Simulation summary

- AuBaO2 (#12): hybrid DFT (HSE06) calculated VBM–CBM gap 2.7 eV
- SrGeSe2 (Pmc21): hybrid DFT (HSE06) calculated VBM–CBM gap 1.2 eV
- orthorhombic magnesium silicon nitride (#33): an optimally tuned hybrid calculated VBM–CBM gap 6.4 eV; vs experimental value: band gap = 5.6 eV (X-ray emission and absorption)
- VAcO4 (#14): hybrid DFT (HSE06) calculated VBM–CBM gap 5.3 eV
- CdMg2Se3 (#36): G0W0 with spin-orbit coupling calculated VBM–CBM gap 3.5 eV
- Ga3O3N (#166): DFT (r2SCAN) calculated VBM–CBM gap 2.5 eV
- Ta15K2O32 (#148): DFT (r2SCAN) calculated VBM–CBM gap 0.0 eV
- Ga2BiSe4 (#126): hybrid DFT (HSE06) calculated VBM–CBM gap 2.8 eV
- WLa2O6 (#31): DFT (r2SCAN) calculated VBM–CBM gap 3.3 eV
- HgIn4Te3 (I4/mcm): hybrid DFT (HSE06) calculated VBM–CBM gap 0.0 eV
- Ta4SrO10 (#1): hybrid DFT (HSE06) calculated VBM–CBM gap 1.1 eV
- BaTaSe3 (P63/mmc): r2SCAN+rVV10 calculated VBM–CBM gap 0.0 eV